First-principles data

optB88-vdW//rev-vdW-DF2 gives CHOH adsorbed on the (0001) surface of Ru precovered with 1.3 chd per nm² (1.59 nm² cell, chd: 1,3-cyclohexadiene) (remark: the same calculation in rev-vdW-DF2 missed its lab check on clean surfaces; an adsorbed state may be short-lived; the search may have missed a lower arrangement of the layer) a formation energy taking CH4(g), H2O(g) and H2(g) as reference states of 1.18 eV.
r2SCAN+rVV10 predicts that an O vacancy near the interface of amorphous Al2O3 on single-layer MoS2 (6.2 Å deep in amorphous Al2O3 from interface 1, site coordinated to 3 Al, E_F = 0 measured from the VBM of 1L MoS2, molecular O2 reference) (remark: one site in one model; a nearby site is lower; a lower state of another sort isn't counted; includes a wider rearrangement of the stack; not converged with the cell's size; a lower structure may be missing; not checked against measurements) has a defect formation energy in charge state +2 of 1.87 eV.
optB88-vdW//rev-vdW-DF2 predicts that Ru(chd)(CO)2 adsorbed on Al/Ru-terminated RuAl(110) (chd: 1,3-cyclohexadiene) (remark: the same calculation in rev-vdW-DF2 missed its lab check) has an E_form using solid Ru and CH4, H2O and H2 gases as references of 6.89 eV.
rev-vdW-DF2 gives Ir(C2H4)2Cp adsorbed on Ir(211) precovered with 7.7 O per nm² (slab area 1.82 × 10⁻¹⁴ cm² per cell) (remark: this method missed its lab check on clean surfaces) a formation energy (against Ir(C2H4)2Cp(g)) of -1.96 eV.
r2SCAN+rVV10//rev-vdW-DF2 predicts that Al(CH3)2 adsorbed on Al/Sc-terminated Al3Sc(111) precovered with 2.5 acac per nm² (2.03 nm² cell, acac: acetylacetonate) (remark: the same calculation in rev-vdW-DF2 missed its lab check on clean surfaces) has an energy of formation from Al(s), CH4(g) and H2(g) of 0.23 eV.
r2SCAN+rVV10//rev-vdW-DF2 gives cyclo-[CH(SiH)CHCHCHCH] on Si-terminated Mo5Si3(110) (remark: the same calculation in rev-vdW-DF2 missed its lab check) a formation energy taking SiH4(g), CH4(g) and H2(g) as reference states of 5.05 eV.
HSE predicts that a single O vacancy in the near-interface region of an amorphous SiO2/(-201)-oriented β-Ga2O3 structure (1.7 Å into the β-Ga2O3 from interface 1, at a site bonded to 3 Ga, Fermi level at the VBM of β-Ga2O3, against O2 molecules) (remark: one site in one model; not checked against measurements) has a defect formation energy in charge state +1 of 1.13 eV and a defect formation energy in charge state 0 of 3.97 eV.
HSE predicts that Ge on Si's site near the interface of HfO2/SiO2 on Si(001) (2.5 Å into the amorphous SiO2 from interface 2, the first interface of SiO2 with HfO2, at a site bonded to 4 O, Fermi level at the VBM of Si, against Ge and Si) (remark: one site in one model; not checked against measurements) has a defect formation energy in charge state 0 of 3.78 eV.
r2SCAN+rVV10//rev-vdW-DF2 gives AlH(CH3)(ads) on (Al,Co)-terminated CoAl(110) with CH2CHCH2(ads) already present at 3.3 nm⁻² (slab area 0.91 × 10⁻¹⁴ cm² per cell) (remark: the same calculation in rev-vdW-DF2 missed its lab check on clean surfaces; the slab's lower magnetic state isn't used) an energy of formation from Al(s) and CH4(g) of -1.81 eV and a ΔE_ads relative to the clean surface (positive = weaker adsorption) of -0.03 eV.
optB88-vdW//rev-vdW-DF2 predicts that AlCp adsorbed on Al/Cu-terminated η2-CuAl(001) (axes b < c < a) (remark: the same calculation in rev-vdW-DF2 missed its lab check) has a formation energy (against AlCp(g)) of -1.35 eV and an energy of formation from Al(s), CH4(g) and H2(g) of 5.24 eV.
HSE gives V_Ga near the interface of SiO2 on the polar faces of GaN (5.9 Å deep into the GaN at interface 1 (Ga-face (0001) GaN vs SiO2), site with 4 N neighbours, Fermi energy at the GaN VBM, α-Ga as the Ga reservoir) (remark: one site in one model; a hybrid's energy for a metal is a doubtful reference; not checked against measurements) a defect formation energy in charge state 0 of 7.84 eV and a defect formation energy in charge state -1 of 9.14 eV.
r2SCAN+rVV10//rev-vdW-DF2 predicts that Ni(CO) adsorbed on Al-terminated NiAl(100) (remark: the same calculation in rev-vdW-DF2 missed its lab check) has an E_form using solid Ni and CH4, H2O and H2 gases as references of 0.81 eV.
RPBE//rev-vdW-DF2 gives Ni(tmeda)(C2H5)Cl adsorbed on Al-terminated Ni2Al3(10-11) (tmeda: tetramethylethylenediamine) (remark: the same calculation in rev-vdW-DF2 missed its lab check; a bond is so stretched that an adsorbate may be little more than its pieces; a pose with a barely broken bond is lower; some starts fell apart, so it may be short-lived) a formation energy relative to Ni(s), CH4(g), NH3(g), HCl(g) and H2(g) of 7.21 eV.
r²SCAN predicts that Hf-on-In substitutional defect near the amorphous HfO2/amorphous In3GaZn2O8 heterointerface (2.4 Å into the amorphous In3GaZn2O8 from interface 1, at a site bonded to 6 O, Fermi level at the VBM of amorphous In3GaZn2O8, against hcp Hf and tetragonal In) (remark: one site in one model; not checked against measurements) has a defect formation energy in charge state +1 of -6.97 eV.
HISS predicts that the Cl_O defect in amorphous InGaZnO4 with a low mass density of 5.24 g cm⁻³ (O site, d(O–Ga) = 1.86, 1.90 Å and d(O–Zn) = 2.03, 2.27 Å in the defect-free cell, E_F = E_CBM, chemical potentials from ½Cl2 and ½O2) (remark: a learned potential made the glass; not checked against measurements; one site in one model; it settled at another place or with other bonds; includes a lasting rearrangement of the glass) has a formation energy in charge state +1 of 2.03 eV.
HSE predicts that a Si-site vacancy close to the SiO2/4H-SiC interface, model 3 with SiO2 on both polar faces (0.6 Å into the 4H-SiC from interface 1, the Si face, (0001), of 4H-SiC against SiO2, at a site bonded to 3 C + 1 O, Fermi level at the VBM of 4H-SiC, against Si) (remark: one site in one model; the defect moves or rebonds away from this site; includes a wider rearrangement of the stack; not checked against measurements) has a defect formation energy in charge state 0 of 7.15 eV.
rev-vdW-DF2 gives cyclo[C(CHCH2)CHCHCHCH] adsorbed on Ru/Si-terminated CsCl-type RuSi(110) precovered with 14.4 Si per nm² (0.97 nm² cell) (remark: this method missed its lab check on clean surfaces; the surface itself rearranges; the layer rearranges into a higher form than its reference, and a lower one may exist) a formation energy w.r.t. CH4(g) + H2(g) of 7.17 eV and a ΔE_ads relative to the clean surface (positive = weaker adsorption) of 0.23 eV.
r2SCAN+rVV10//rev-vdW-DF2 gives OH on C6H6/Mo(110) at a precoverage of 1.7 C6H6/nm² (slab area 1.75 × 10⁻¹⁴ cm² per cell) (remark: the same calculation in rev-vdW-DF2 missed its lab check on clean surfaces) a formation energy w.r.t. H2O(g) + H2(g) of -1.43 eV.
RPBE//rev-vdW-DF2 gives SiH2 adsorbed on Si-terminated Mo3Si(110) precovered with 5.9 O per nm² (slab area 1.35 × 10⁻¹⁴ cm² per cell) (remark: the same calculation in rev-vdW-DF2 missed its lab check on clean surfaces; the layer rearranges into a higher form than its reference, and a lower one may exist) a formation energy w.r.t. SiH4(g) + H2(g) of -0.40 eV and a ΔE_ads relative to the clean surface (positive = weaker adsorption) of 0.20 eV.
HISS predicts that N-on-O substitutional defect near the amorphous Al2O3/amorphous In3GaZn2O8 heterointerface (0.1 Å into the amorphous In3GaZn2O8 from interface 1, at a site bonded to 1 Al + 1 Ga + 1 In, Fermi level at the VBM of amorphous In3GaZn2O8, against N2 molecules and O2 molecules) (remark: one site in one model; includes a wider rearrangement of the stack; not converged with the cell's size; an unsure charge correction; its depth differs with its charge; not checked against measurements) has a defect formation energy in charge state +4 of -5.71 eV.
HSE predicts that interstitial H near the interface of SiO2 on Si(001) (0.4 Å into the amorphous SiO2 from interface 1, bonded to 1 O at charge +1, bonded to 1 Si at charge -1, Fermi level at the VBM of Si, against H2 molecules) (remark: one site in one model; its rebonding leaves an atom further out short of a bond; not checked against measurements) has a defect formation energy in charge state 0 of 1.52 eV.
HISS gives an O-vacancy defect near the HfO2(100) (orthorhombic)/SiO2 (amorphous) interface (4.4 Å into the amorphous SiO2 from interface 1, at a site bonded to 2 Si, Fermi level at the VBM of orthorhombic HfO2, against O2 molecules) (remark: one site in one model; not converged with the cell's size; not checked against measurements) a defect formation energy in charge state +2 of -3.53 eV.
r²SCAN gives oxygen vacancy near the a-HfO2/a-Al2O3 interface (mixed Al/Hf coordination (1 Al, 2 Hf), 0.9 Å inside a-HfO2 from interface 1, E_F at the top of the a-HfO2 valence band, μ set by molecular O2) (remark: one site in one model; a nearby site is lower; a lower state of another sort isn't counted; not checked against measurements) a defect formation energy in charge state +1 of 4.20 eV.
HISS predicts that oxygen vacancy near the interface of (0001)-oriented GaN with Al2SiO5 (3.3 Å into the amorphous Al2SiO5 from interface 2, the N face, (000-1), of GaN against Al2SiO5, at a site bonded to 1 Al + 1 Si, Fermi level at the VBM of GaN, against O2 molecules) (remark: one site in one model; a nearby site is lower; a lower state of another sort isn't counted; not checked against measurements) has a defect formation energy in charge state +1 of 3.86 eV.